{"formula": "a free-standing (001) film of 6 cation layers cut from antipolar orthorhombic (Pbca) Hf0.5Zr0.5O2", "case": "indexed on a 10.0 × 5.2 × 5.1 Å cell, Hf and Zr in alternate planes, at -3% biaxial strain, bare", "xc": "r²SCAN+rVV10", "remark": "not checked against measurements", "normal stress along the film's 5.08 Å in-plane cell edge for bulk material under identical strain (compression negative) [GPa]": -17.63, "tension-positive in-plane stress of the strain-matched bulk at right angles to the 5.08 Å cell edge [GPa]": -14.24, "absolute in-plane shear stress of the equally strained bulk along the 5.08 Å lattice vector [GPa]": 0.00, "surface stress σs parallel to the 5.08 Å side of the cell (+ tensile, − compressive) [N/m]": 3.69, "surface stress perpendicular to the 5.08 Å cell edge (tensile positive) [N/m]": 3.49, "magnitude of the shear component of the surface stress along the 5.08 Å axis [N/m]": 0.01}